r2SCAN+rVV10//rev-vdW-DF2 gives the reaction Mo(CH2CHCH2)Cp(CO)2* → Mo(CH2CHCH2)Cp(CO)* + CO* on Mo(110) precovered with 4.6 O per nm² (1.75 nm² cell) (remark: the same calculation in rev-vdW-DF2 missed its lab check on clean surfaces' barriers) an energy barrier for the surface reaction from the adsorbed initial state of 0.33 eV, an apparent activation barrier, referenced to the gas-phase reactant of -4.95 eV and a TS energy shift, covered minus clean surface, gas-referenced of 0.38 eV.